Simulation summary

| formula | case | method | remark | result |
|---|---|---|---|---|
| Co(CH3NC(CH3)NCH2)(Me-amd) adsorbed on Co/Si-terminated CoSi2(110) | Me-amd: N,N'-dimethylacetamidinate | RPBE//rev-vdW-DF2 | the same calculation in rev-vdW-DF2 missed its lab check | formation energy relative to Co(s), CH4(g), NH3(g) and H2(g) 11.60 eV |
| C_Si near the Si4O5N2/Si(001) interface | 1.5 Å into the amorphous Si4O5N2 from interface 2, at a site bonded to 1 N + 3 O, Fermi level at the VBM of Si, against graphite and Si | DFT (r2SCAN) | one site in one model; not checked against measurements | defect formation energy in charge state 0 6.66 eV |
| CH2C(O)CHCCCH* on Rh(100) | - | optB88-vdW//rev-vdW-DF2 | the same calculation in rev-vdW-DF2 missed its lab check | formation energy (gas-phase references: CH4, H2O, H2) 5.91 eV |
| Al(N(CH3)2) adsorbed on Al/Cu-terminated θ-CuAl2(101) | - | optB88-vdW//rev-vdW-DF2 | the same calculation in rev-vdW-DF2 missed its lab check | formation energy relative to Al(s), CH4(g), NH3(g) and H2(g) 0.74 eV |
| Al(CH3CH(CH2)CH3)(CH2CHCH2) on the Al-terminated Ni2Al3(10-11) surface | - | RPBE//rev-vdW-DF2 | the same calculation in rev-vdW-DF2 missed its lab check | E_f [reference phases: Al(s), CH4(g), H2(g)] 5.95 eV |
| substitutional Zr on an Al site near the amorphous ZrO2/amorphous Al2O3 interface | 0.8 Å into the amorphous Al2O3 from interface 1, at a site bonded to 5 O, Fermi level at the VBM of amorphous ZrO2, against hcp Zr and fcc Al | DFT (r2SCAN) | one site in one model; includes a wider rearrangement of the stack; not converged with the cell's size; not checked against measurements | defect formation energy in charge state +1 -2.90 eV; defect formation energy in charge state 0 0.62 eV; defect formation energy in charge state -1 4.20 eV |
| self-trapped holes (a peroxide at charge +2) in amorphous Ga-Zn oxide (Ga:Zn = 1:1) | mean over sites at the top of the valence band, Fermi level at the conduction band minimum, against the perfect film | DD-PBE0 | a learned potential made the glass; not checked against measurements, and a related check on crystals missed | formation energy in charge state +2 5.51 eV |
| H_O (one H on an O site) in amorphous In-W-Zn oxide with In:W:Zn = 3:1:2 | mean over sites, Fermi level at the conduction band minimum, against ½O2 and ½H2 | HISS | a learned potential made the glass; not checked against measurements; single trapped electrons weren't searched, and may be lower in hybrids; at some sites another trap is over 1 eV lower | formation energy in charge state -1 3.70 eV |
| SiH3 adsorbed on Si-terminated NbSi2(10-12) precovered with 7.8 CH3O per nm² | 1.53 nm² cell | optB88-vdW//rev-vdW-DF2 | the same calculation in rev-vdW-DF2 missed its lab check on clean surfaces; the surface itself rearranges; the layer rearranges into a higher form than its reference, and a lower one may exist | reaction energy of formation from gaseous SiH4 and gaseous H2 0.20 eV; change in adsorption energy relative to the clean surface (positive = weaker binding) 1.05 eV |
| an N vacancy near the interface of SiO2 on the polar faces of Al0.25Ga0.75N | 3.2 Å into the Al0.25Ga0.75N from interface 2, the N face, (000-1), of Al0.25Ga0.75N against SiO2, at a site bonded to 2 Al + 2 Ga, Fermi level at the VBM of Al0.25Ga0.75N, against N2 molecules | hybrid DFT (HSE06) | one site in one model; includes a wider rearrangement of the stack; not checked against measurements | defect formation energy in charge state +3 -1.75 eV; defect formation energy in charge state +2 -0.49 eV |
| interstitial oxygen in low-density amorphous InGaZnO4 (5.53 g/cm³) | at a site where it rests at charge 0 as a peroxide ion, with O bonded to Ga at 1.94 Å, In at 2.19 Å, and O bonded to Ga at 2.02 Å, In at 2.14 Å, Fermi level at the conduction band minimum, against ½O2 | DD-PBE0 | a learned potential made the glass; not checked against measurements, and a related check on crystals missed; a single hole may be bound too weakly; one site in one model | formation energy in charge state -1 -0.11 eV |
| interstitial H atom near the interface of a SiO2 layer on Ge(001) | 1.0 Å into the amorphous SiO2 from interface 2, bonded to 1 O at charge +1, bonded to 1 Ge at charge -1, Fermi level at the VBM of Ge, against H2 molecules | HISS | one site in one model; not checked against measurements | defect formation energy in charge state +1 0.15 eV |
| Si on Hf's site near the interface of HfO2/SiO2 on Si(001) | 0.1 Å into the amorphous SiO2 from interface 3, the second interface of SiO2 with HfO2, at a site bonded to 7 O, Fermi level at the VBM of Si, against Si and hcp Hf | hybrid DFT (HSE06) | one site in one model; includes a wider rearrangement of the stack; a hybrid's energy for a metal is a doubtful reference; not checked against measurements | defect formation energy in charge state 0 3.13 eV |
| Cl-for-O substitution in amorphous Ga-Zn oxide with 2 Ga to every 1 Zn | mean over sites, Fermi level at the conduction band minimum, against ½Cl2 and ½O2 | HISS | a learned potential made the glass; not checked against measurements | formation energy in charge state +1 3.04 eV |
| interstitial H near the interface of Si3N4 on GaN(1-100) | 5.8 Å into the GaN from interface 2, bonded to 1 Ga + 1 N at charge +1, bonded to 3 Ga at charge -1, Fermi level at the VBM of GaN, against H2 molecules | hybrid DFT (HSE06) | one site in one model; not checked against measurements | defect formation energy in charge state +1 -0.61 eV; defect formation energy in charge state -1 4.97 eV |
| Cl interstitial in 1:3:2 (In:Ga:Zn) amorphous In-Ga-Zn oxide | at a site where it rests at charge -1 as a chloride ion, with Cl bonded to Ga at 2.35 Å, Ga at 2.55 Å, Fermi level at the conduction band minimum, against ½Cl2 | HSE06 (relaxed in HSE06) | a learned potential made the glass; not checked against measurements; one site in one model; includes a lasting rearrangement of the glass | formation energy in charge state -1 -1.09 eV |